{"compound": "1L-PtSe2 on polar 1L-CuBiP2S6", "system": "√3×√3 on 1×1 cells, rotated by 30°, the polar layer strained to fit", "method": "r²SCAN+rVV10", "remark": "not checked against measurements", "biaxial strain of the CuBiP2S6 layer [%]": 2.18, "magnitude of the electrostatic potential step across a lone CuBiP2S6 layer on this lattice [V]": 0.276, "biaxial strain of the PtSe2 layer [%]": 0.00}